vdW-DF2 gives cubic TiTcPtAl (space group F-43m, #216) a minimum optical phonon frequency ω_min at the Γ point (imaginary modes negative) of 180.7 cm^-1.

PET-OMAD-S (machine-learned potential) gives CuGePS (space group R3m) a minimum optical phonon frequency ω_min at the Γ point (imaginary modes negative) of 65.74 cm^-1.

PET-OMAD-S+D3(BJ) (machine-learned potential) gives SrCaMgPAs (space group Cmc21) a K_0 of 47 GPa.

mTASK gives trigonal MnNiTe2O8 (space group P-3m1, #164) (on the lattice of MnNiSe2O8) a magnetic moment per atom of 0.58 μ_B/atom.

r²SCAN+D4 gives rhombohedral InGa3Al3As7 (space group R3m, #160) a hole conductivity effective mass (directional harmonic mean) of 0.249 m0.

r²SCAN+rVV10 predicts that Cr2MoTe6 (space group C2/m) (remark: doubtful) has a mean distance between the chromium site and the 8 closest atoms of 2.908 Å.

optB88-vdW predicts that tetragonal Zr2VSb (space group P4/mmm, #123) has a computed band-gap energy of 0.00 eV.

GGA-PBEsol predicts that monoclinic BiSbTe3 (space group Cc, #9) has a heat of formation of -0.05 eV per atom.

r²SCAN predicts that tetragonal Ti2TaNbCo12 (space group P4/mmm, #123) (-1.6% uniaxial strain along [100]) has a density of states within about 0.4 eV of the Fermi energy of 0.997 states/eV per atom, a total energy per atom referenced to zero strain of 2.291 meV per atom and a uniaxial normal stress (compression negative) of -3.900 GPa.

GGA-PBEsol gives cubic SrCdYTaO6 (space group F-43m, #216) a minimum optical phonon frequency ω_min at the Γ point (imaginary modes negative) of -316.8 cm^-1.

HSE06+D3(BJ) gives monoclinic C2H7ClN4O5 (space group P21/c, #14) a computed band-gap energy of 6.71 eV.

GGA-PBEsol gives cubic W3Au (space group Pm-3n, #223) (+0.8% uniaxial strain along [111]) a computed band-gap energy of 0.00 eV.

SevenNet-0 (machine-learned potential) gives InB5P3As3 (space group Cm) (remark: without LO-TO splitting) a highest Γ-point phonon frequency of 655 cm^-1.

rSCAN predicts that tetragonal NbW6Al (space group P4/mmm, #123) has a density of states within about 0.2 eV of the Fermi energy of 0.713 states/eV per atom.

LDA predicts that Na2HCl (space group P4/mmm) has a mean atomic volume of 18.2 A^3/atom.

r²SCAN predicts that cubic TiRh2Al (space group Fm-3m, #225) has a heat of formation of -1.06 eV per atom.

PET-MAD-S 1.6+D3(BJ) (machine-learned potential) predicts that Zr2PtS6 (space group P-31m) has a mean atomic volume of 21.9 A^3/atom.

r²SCAN gives tetragonal PtNi3 (space group I4/mmm, #139) a magnetic moment per atom of 0.69 μ_B/atom. Experiment gives Ni0.75Pt0.25 (alloy) a saturation moment per atom of 0.44 μB.

GGA-PBEsol gives tetragonal Y2NiZn (space group P4/mmm, #123) an elastic tensor component C13 of 54.73 GPa, an elastic tensor component C33 of 115.5 GPa, an elastic tensor component C44 of 34.02 GPa, a polycrystalline Poisson's ratio ν (Hill average) of 0.299, a polycrystalline longitudinal sound velocity of 4.513 km s⁻¹ and a shear sound speed (polycrystalline) of 2.417 km s⁻¹.

r²SCAN+rVV10 predicts that hexagonal Xe (xenon) (space group P63/mmc, #194) has a ΔE vs. FCC of -0.04 meV per atom.

GGA-PBEsol predicts that trigonal CaPdPO6 (space group P312, #149) (on the lattice of BaPdPO6) (remark: doubtful: the average over energy may be far from the value at the Fermi level itself, and can even change the other way) has a density of states within about 0.2 eV of the Fermi energy of 0.629 states/eV per atom.

optPBE-vdW gives TiSnSSe3 (space group Cm) a density of states within about 0.2 eV of the Fermi energy of 0.274 states/eV per atom.

WC gives FeSi-type PtAl a mean atomic volume of 14.5 A^3/atom.

HSE gives tetragonal Na2TlNbO4 (space group I-42m, #121) (+1% biaxial strain in the (110) plane) a mean atomic volume of 17.1 A^3/atom.

LAK gives tetragonal Ba2CuFeO3S (space group P4/nmm, #129) (-3.6% biaxial strain in the (100) plane) a magnetic moment per atom of 0.62 μ_B/atom.

HSE predicts that tetragonal Ga4P3Bi (space group I-42m, #121) has a computed band-gap energy of 1.24 eV.

EAM (force field) predicts that orthorhombic Fe3PtPd4 (space group Pmmm, #47) has a minimum optical phonon frequency ω_min at the Γ point (imaginary modes negative) of 62.82 cm^-1.

HSE predicts that YGeTaO6 (space group P312) has a mean atomic volume of 12.1 A^3/atom.

PET-MAD-S 1.6 (machine-learned potential) gives monoclinic SiGe5O12 (space group Cm, #8) (at 3 GPa) a mean atomic volume of 13.3 A^3/atom.

r²SCAN gives orthorhombic YInPb2O7 (space group Imma, #74) a mean atomic volume of 13.5 A^3/atom.

r²SCAN gives orthorhombic LiMgFeO3 (space group Imm2, #44) (remark: doubtful) a hole conductivity effective mass (directional harmonic mean) of 1.485 m0.

GGA-PBEsol gives orthorhombic Co3Ni3Cu2 (space group Pmn21, #31) (+0.75% shear strain between [010] and [100]) an average nearest-neighbor distance of 2.433 Å, a minimum first-shell distance around Ni of 2.426 Å and a longest center-to-vertex distance in the Ni coordination polyhedron of 2.502 Å.